First-principles data

monoclinic HfO2, fluorine-for-oxygen substitution complexed with an interstitial fluorine atom, charge +1, spin 1/2, on the O site with 3 Hf at a mean 2.08 Å, about C1 symmetry, nucleus: Hf with 7 O at 2.04 to 2.24 Å, 4.24 Å from the atom with the most spin
functional: HSE06
remark: a lower, rearranged state exists
atomic spin population (Voronoi partitioning): 0.006 electrons
N_p↑ − N_p↓ in the atom's PAW sphere: 0.001 electrons
d-projected spin magnetization within the atom's PAW sphere: 0.004 electrons

C-type Y2O3, nitrogen-for-oxygen substitution, charge state +3, total spin 1, approximate point group C1
functional: r²SCAN on HSE06 geometries
remark: such values missed their lab check; this charge is never the stable one; not corrected for spin contamination
D_SS: 36350 MHz
magnitude of the zero-field splitting parameter E (spin-spin contribution only): 233 MHz

Rh(CH3C(O)CC(CH3)O) on the Al/Rh-terminated RhAl(110) surface
functional: rev-vdW-DF2
Bader charge on the adsorbate (net): -1.99 e
ΔΦ_ads at an area of 1.01 nm² per adsorbate: -0.95 eV
largest harmonic frequency of the adsorbed species: 3074 cm^-1

SrCdGe (Pnma), r2SCAN-relaxed structure, b < a < c
functional: HSE06 + Boltzmann transport with a constant relaxation time
remark: the same calculation in r2SCAN missed its lab check on Hall coefficients for a constant mean free path; its Fermi surface is small, so slight doping could change this greatly; the mean Hall coefficient's sign depends on the scattering that is assumed
295 K ordinary Hall coeff. (low field, B along a, − for electrons, + for holes): -48.3 ×10⁻¹⁰ m³/C
weak-field ordinary Hall coefficient at 295 K with the magnetic field along the b axis: 62.8 ×10⁻¹⁰ m³/C
low-field ordinary Hall coefficient R_H at 295 K for B ∥ c: 79.7 ×10⁻¹⁰ m³/C
direction-averaged ordinary low-field Hall coefficient R_H at 295 K (negative for electrons): 31.4 ×10⁻¹⁰ m³/C

amorphous oxide of In and Zn in the atomic ratio 1:3, In atom (bonded to 5 O; 2.58 Å from the defect) at interstitial H (charge +1; as a hydroxyl; nearest metals Zn at 2.5 Å, In at 2.6 Å, Zn at 2.6 Å, Zn at 2.6 Å and Zn at 2.6 Å)
functional: HSE06 on r²SCAN geometries
remark: such values missed their lab check, which had only other elements; a learned potential made the glass
QCC C_Q for In-115: 291 MHz

single gas-phase pair of neutral Sb and Ta atoms, spin treatment: unrestricted, state: lowest found
functional: scalar-relativistic r²SCAN
⟨S²⟩ value at R = 0.9 Å: 0.00
⟨S²⟩ value at R = 1 Å: 0.00
⟨S²⟩ value at R = 1.1 Å: 2.01
⟨S²⟩ value at R = 1.2 Å: 2.01
⟨S²⟩ value at R = 1.3 Å: 2.15
⟨S²⟩ value at R = 1.4 Å: 2.26

O vacancy in a stack of amorphous HfO2 sandwiched between Ti3AlC(001) electrodes, in amorphous HfO2, 7.4 Å from the outermost electrode layer at interface 2, site with 3 Hf nearest neighbours, areal density 7.2×10¹³ cm⁻²
functional: r2SCAN
remark: one site in one model; not checked against measurements
formation energy at the metal gate Fermi level, chemical potential from O2 molecules: 6.34 eV
ΔE_scav for O from this site to an interstitial position in the bulk-like part of the electrode (< 0 favourable): 1.98 eV
energy to transfer this site's O onto an already vacant C site of the electrode (negative if energetically favourable): 0.48 eV
O transfer energy from this site to the nearer interface (negative = favourable): 0.86 eV

ZnBr + H → Zn + HBr (all species adsorbed on W(110))
functional: r²SCAN+rVV10//rev-vdW-DF2
remark: the same calculation in rev-vdW-DF2 missed its lab check; a lower path, on which other bonds change too, may exist; no saddle, and the path may rise further
activation energy along the proposed path, from separately adsorbed reactants: 2.32 eV

Al3Y (P63/mmc), Al-rich by 0.2 at.%
functional: PBEsol + transition-state theory with r²SCAN vibrations
remark: the same calculation in r2SCAN missed its lab check on diffusion in compounds; a lower path may exist
Arrhenius activation energy of the c-axis mass-transport diffusion coefficient of Al (not the tracer coefficient) at 300 °C: 2.83 eV
log10 of the mass-transport (non-tracer) diffusion coefficient of Al along the c axis in cm²/s at 100 °C: -38.1
log10 of the mass-transport (non-tracer) diffusion coefficient of Al along the c axis in cm²/s at 300 °C: -24.8
log10 of the mass-transport (non-tracer) diffusion coefficient of Al along the c axis in cm²/s at 400 °C: -21.1

YAl3N4 (Cm), copper-for-yttrium substitution, ordered phase of the alloy
functional: r²SCAN with HSE06 band edges
remark: less sure for a partly filled d or f shell; the host's gap may be too narrow; this method missed its lab check
charge-state transition level (+2/0) referenced to the VBM: 0.85 eV
charge-state transition level (+2/0) under the CBM: 2.86 eV
charge-state transition level (0/-1) referenced to the VBM: 1.80 eV
charge-state transition level (0/-1) under the CBM: 1.91 eV
charge-state transition level (-1/-2) referenced to the VBM: 2.95 eV
charge-state transition level (-1/-2) under the CBM: 0.76 eV

NiAl (Pm-3m), argon interstitial migration
functional: r²SCAN+rVV10 + harmonic transition-state theory on rescaled r²SCAN geometries and vibrations
remark: not checked against measurements; the small cell strains the interstitial, raising its energy; the small cell strains the saddle, raising its energy; most of the impurity would be trapped at vacancies, so a measured diffusivity would be lower
log10 of the diffusion coefficient in m²/s at 100 °C: -9.4
log10 of the diffusion coefficient in m²/s at 400 °C: -8.4
log10 of the diffusion coefficient in m²/s at 800 °C: -7.9
activation energy for diffusion from the Arrhenius slope at 400 °C: 0.16 eV
common logarithm of the diffusion frequency factor D₀ in m²/s at 400 °C: -7.2

TMS-functionalized α-cristobalite SiO2(101) with 2.4 O-TMS and 2.4 OH per nm², C atom (in C3H6O2; bonded to 2 O and C, and to C of the surface) of reacted EtCOOH (turned into C4H9O2 (with CH3 from the slab, on Si)), surface coverage 0.61 nm⁻²
functional: HSE06 ΔSCF on r²SCAN+rVV10 geometries
remark: its lab check passed, but had no case like this; one of several forms of this termination; other products may be lower
C 1s XPS peak position on a binding-energy scale zeroed at the adsorbate-free surface's vacuum level and calibrated with one measured line: 292.70 eV

gaseous SnF3⁻, singlet, anion of: tin trifluoride
functional: ωB97X-D3(BJ)
zero-point energy: 0.126 eV

single gas-phase pair of neutral Ru and In atoms, lowest-energy state found, zero impact parameter, as a function of c.m. collision energy
functional: scalar-relativistic PBE0
remark: not checked against measurements
minimum approach distance at an energy of 1000 eV: 0.702 Å
minimum approach distance at an energy of 3000 eV: 0.505 Å

gas-phase reaction InH2(OH) → InH2 + OH
functional: ωB97M-V//PBE0-D3(BJ)
remark: not checked against measurements
bond dissociation enthalpy at 298 K: 387.4 kJ/mol
Δ_rG (298 K, 1 bar): 345 kJ/mol
Δ_rG (500 K, 1 bar): 316 kJ/mol
Δ_rG (700 K, 1 bar): 288 kJ/mol

c-Ge (Fd-3m) at a substitutional C doping level of 2.0×10²⁰ cm⁻³ (atomic fraction 0.463%), neutral dopants in a periodic supercell, undoped r2SCAN lattice parameters, without SOC, CBM taken at L
functional: TASK on r²SCAN geometries
remark: not checked against measurements
energy of the lowest split conduction-band-edge level in the doped crystal relative to the undoped edge: -0.143 eV
spectral weight of the lowest level of the split conduction band edge: 21 %
E(2nd-lowest split CBM level, doped) − E_CBM(undoped): -0.011 eV
Bloch spectral weight of the next-to-lowest level of the split CB edge: 74 %